Calculated properties

Y₅Co₂Au (I4/mcm)
functional: r2SCAN
maximum spin moment within an atomic sphere: 1.23 μB
ΔE (lowest non-altermagnetic order minus lowest altermagnetic order): -28 meV per magnetic atom

ordered LaGe₀.₅Si₀.₅ (C2/m)
functional: r2SCAN
average atomic basin volume of lanthanum from Bader analysis: 25.3 Å³
average atomic basin volume of germanium from Bader analysis: 28.2 Å³
average atomic basin volume of silicon from Bader analysis: 26.7 Å³

TiOS (P21/m)
functional: r²SCAN+rVV10
remark: elastically unstable
elastic constant C11: 194 GPa
elastic constant C12: 47.6 GPa
elastic constant C13: 7.6 GPa
elastic constant C22: 209 GPa
elastic constant C23: 8.1 GPa
elastic constant C33: 36.9 GPa

MgGa12Al6 (R-3)
functional: r2SCAN
Drude plasma frequency: 8.43 eV
v_F,rms: 11.3 ×10⁵ m/s
λ × ρ_0: 8.31 ×10⁻¹⁶ Ω m²
plasma frequency along the direction where it is lowest: 8.36 eV
max. plasma freq.: 8.57 eV
figure of merit ρλ along the optimal transport axis: 8.19 ×10⁻¹⁶ Ω m²

SmMgPt (P-62m)
functional: r2SCAN
volume-normalised absorption cross-section of a small spherical particle in water over 400–700 nm: 23 μm²/μm³
volume-normalised absorption cross-section of a small spherical particle in water over 700–1350 nm: 6.3 μm²/μm³

Y(SH)₃ (P6₃/m)
functional: r2SCAN
m_h* (ab plane): 1.4 mₑ
m*_h,∥c: 0.48 mₑ

Mg2Ag4ZnGa2 (C2/m)
functional: r2SCAN
real part of the dielectric function at 633 nm: -23
imaginary relative permittivity (2nk) at 633 nm: 17

Sr₂Rh₅Sn₄ (Fmmm)
functional: r2SCAN
Drude plasma frequency: 3.36 eV
v_F,rms: 4.57 ×10⁵ m/s
λ × ρ_0: 22.2 ×10⁻¹⁶ Ω m²
plasma frequency along the direction where it is lowest: 1.97 eV
max. plasma freq.: 4.94 eV
figure of merit ρλ along the optimal transport axis: 11.0 ×10⁻¹⁶ Ω m²